DFT results

Within r2SCAN+D3(BJ), In3GaTeSe3 [R3m] (-1.6% uniaxial strain along [11-20]) is found to have a volume per atom of 29.5 Å³ per atom. Within r²SCAN, Rh7Zn [Fm-3m] is found to have a calculated Eg of 0.00 eV. Mg2C [Fm-3m] was studied in GGA-PBEsol, where its CBM effective mass equals 0.26 mₑ. Within SevenNet-0 (machine-learned potential), D03 triiron silicide (uniaxial strain ε = -4.5% along [111]) is found to have an E(ε) − E(0) of 22.50 meV per atom and a σ_uniaxial (tensile > 0) of -15.86 GPa.